First-principles data

crystal & symmetry & method & alloy formation enthalpy from the P$\bar{1}$ parent compounds Hg$_3$As$_2$Cl$_2$ and Hg$_3$P$_2$Cl$_2$ [meV per atom] \\
\hline
triclinic Hg$_3$AsPCl$_2$ & P1 & rev-vdW-DF2 & 4.795 \\
triclinic Hg$_6$As$_3$PCl$_4$ & P1 & rev-vdW-DF2 & 3.063 \\